DFT results

compound  symmetry  case  theory  result
Cd2SnS2Te  P-3m1  -  PET-OMAD-S (machine-learned potential)  elastic constant C44 29.67 GPa; Poisson's ratio (Hill average) 0.327; longitudinal speed of sound in a polycrystal 3.880 km/s; transverse speed of sound in a polycrystal 1.966 km/s; elastic Debye temperature 229.6 K
ordered Mg0.5Zn0.5Se0.75Te0.25  P3m1  in the Cd2Zn2Se3Te lattice  PET-OMat-S (machine-learned potential)  elastic constant C44 16.06 GPa; Poisson's ratio (Hill average) 0.282; longitudinal speed of sound in a polycrystal 3.884 km/s; transverse speed of sound in a polycrystal 2.140 km/s; elastic Debye temperature 233.2 K
ordered Mg0.5Hg0.5S0.25Se0.75  P3m1  in the Mg2Cd2SSe3 lattice  MACE-MPA-0 (machine-learned potential)  elastic constant C44 12.48 GPa; Poisson's ratio (Hill average) 0.357; longitudinal speed of sound in a polycrystal 3.453 km/s; transverse speed of sound in a polycrystal 1.629 km/s; elastic Debye temperature 180.2 K
Lu2C  P-3m1  in the Sc2C lattice  r²SCAN  elastic constant C44 -14.25 GPa
Pt8Li  I4/mmm  -  MACE-MPA-0 (machine-learned potential)  elastic constant C44 92.26 GPa; Poisson's ratio (Hill average) 0.356; longitudinal speed of sound in a polycrystal 4.046 km/s; transverse speed of sound in a polycrystal 1.915 km/s; elastic Debye temperature 259.2 K
Pd5Ag4  I4/mmm  -  EAM (force field)  elastic constant C44 59.17 GPa; Poisson's ratio (Hill average) 0.377; longitudinal speed of sound in a polycrystal 4.176 km/s; transverse speed of sound in a polycrystal 1.856 km/s; elastic Debye temperature 249.4 K
Fe4PdAl5  P4/mmm  -  MACE-MPA-0 (machine-learned potential)  elastic constant C44 122.1 GPa; Poisson's ratio (Hill average) 0.256; longitudinal speed of sound in a polycrystal 6.404 km/s; transverse speed of sound in a polycrystal 3.670 km/s; elastic Debye temperature 527.4 K
Pd9NiAg2  P4/mmm  -  PET-OMat-S (machine-learned potential)  elastic constant C44 72.64 GPa; Poisson's ratio (Hill average) 0.365; longitudinal speed of sound in a polycrystal 4.356 km/s; transverse speed of sound in a polycrystal 2.008 km/s; elastic Debye temperature 271.1 K
NbTi4N5  I4/mmm  -  SevenNet-0 (machine-learned potential)  elastic constant C44 68.62 GPa; Poisson's ratio (Hill average) 0.321; longitudinal speed of sound in a polycrystal 8.752 km/s; transverse speed of sound in a polycrystal 4.496 km/s; elastic Debye temperature 697.3 K
Nb5MoSn2  P-4m2  -  PET-OMat-S (machine-learned potential)  elastic constant C44 48.77 GPa; Poisson's ratio (Hill average) 0.359; longitudinal speed of sound in a polycrystal 5.019 km/s; transverse speed of sound in a polycrystal 2.353 km/s; elastic Debye temperature 298.2 K
CoInGe  P4/nmm  -  MACE-MPA-0 (machine-learned potential)  elastic constant C44 21.81 GPa; Poisson's ratio (Hill average) 0.339; longitudinal speed of sound in a polycrystal 3.654 km/s; transverse speed of sound in a polycrystal 1.805 km/s; elastic Debye temperature 234.6 K
BaYTi2O6  P4/mmm  -  MACE-MPA-0 (machine-learned potential)  elastic constant C44 77.63 GPa; Poisson's ratio (Hill average) 0.287; longitudinal speed of sound in a polycrystal 7.258 km/s; transverse speed of sound in a polycrystal 3.965 km/s; elastic Debye temperature 568.0 K
MoMnNi6  P-6m2  -  MACE-MPA-0 (machine-learned potential)  elastic constant C44 72.19 GPa; Poisson's ratio (Hill average) 0.310; longitudinal speed of sound in a polycrystal 6.037 km/s; transverse speed of sound in a polycrystal 3.170 km/s; elastic Debye temperature 465.1 K
Ba2Zr2O5  P4/mmm  -  SevenNet-0 (machine-learned potential)  elastic constant C44 43.69 GPa; Poisson's ratio (Hill average) 0.282; longitudinal speed of sound in a polycrystal 5.748 km/s; transverse speed of sound in a polycrystal 3.166 km/s; elastic Debye temperature 408.9 K
SrAg3Ga2  P6/mmm  -  PET-OMat-S (machine-learned potential)  elastic constant C44 21.27 GPa; Poisson's ratio (Hill average) 0.327; longitudinal speed of sound in a polycrystal 3.525 km/s; transverse speed of sound in a polycrystal 1.789 km/s; elastic Debye temperature 215.1 K
MgPbHg2Te4  I-42m  -  r²SCAN  elastic constant C44 -1.35 GPa
SrMgSb  I4/mmm  -  PET-MAD-S 1.6 (machine-learned potential)  elastic constant C44 23.92 GPa; Poisson's ratio (Hill average) 0.220; longitudinal speed of sound in a polycrystal 4.057 km/s; transverse speed of sound in a polycrystal 2.432 km/s; elastic Debye temperature 259.3 K
Be3Zn4S5Se2  R3m  -  MACE-MPA-0 (machine-learned potential)  elastic constant C44 31.79 GPa; Poisson's ratio (Hill average) 0.292; longitudinal speed of sound in a polycrystal 5.790 km/s; transverse speed of sound in a polycrystal 3.135 km/s; elastic Debye temperature 392.3 K
Zr6RuSi2  P-62m  in the Zr6RuGa2 lattice  SevenNet-l3i5 (machine-learned potential)  elastic constant C44 45.37 GPa; Poisson's ratio (Hill average) 0.331; longitudinal speed of sound in a polycrystal 4.896 km/s; transverse speed of sound in a polycrystal 2.463 km/s; elastic Debye temperature 299.5 K
ordered Ta0.75Nb0.25Mo  P4/mmm  -  PET-OMat-S (machine-learned potential)  elastic constant C44 42.15 GPa; Poisson's ratio (Hill average) 0.378; longitudinal speed of sound in a polycrystal 4.868 km/s; transverse speed of sound in a polycrystal 2.155 km/s; elastic Debye temperature 282.4 K
Mo2AuSe4  Fd-3m  in the Cr2AuSe4 lattice  r²SCAN  elastic constant C44 20.22 GPa; largest spin moment on one atom 2.098 μB; Poisson's ratio (Hill average) 0.454; longitudinal speed of sound in a polycrystal 4.097 km/s; transverse speed of sound in a polycrystal 1.185 km/s; elastic Debye temperature 144.7 K
TiMoIr4Ag2  P-4m2  -  SevenNet-0 (machine-learned potential)  elastic constant C44 59.37 GPa; Poisson's ratio (Hill average) 0.398; longitudinal speed of sound in a polycrystal 4.498 km/s; transverse speed of sound in a polycrystal 1.850 km/s; elastic Debye temperature 250.7 K
SrMgLi2Ga2  P-3m1  -  PET-OMat-S (machine-learned potential)  elastic constant C44 19.56 GPa; Poisson's ratio (Hill average) 0.205; longitudinal speed of sound in a polycrystal 4.302 km/s; transverse speed of sound in a polycrystal 2.620 km/s; elastic Debye temperature 304.4 K
MoWAl10  P312  -  EAM (force field)  elastic constant C44 14.43 GPa; Poisson's ratio (Hill average) 0.364; longitudinal speed of sound in a polycrystal 4.642 km/s; transverse speed of sound in a polycrystal 2.145 km/s; elastic Debye temperature 279.8 K